Calculated properties

DFT-r2SCAN predicts that CaFe₂SiP (I4mm, No. 107) has an electronic density of states near the Fermi level (within about 0.2 eV) of 0.746 states/eV per atom.